First-principles data

- LiNi2O4 (space group Imma): HSE06 net magnetization 0.14 μB/atom
- beta-Li2TiO3 (space group C2/c): r2SCAN net magnetization 0.00 μB/atom
- HfZr2N4 (space group Cmcm): HSE06 net magnetization 0.00 μB/atom
- Ta3Sb (space group Pm-3n): r2SCAN net magnetization 0.00 μB/atom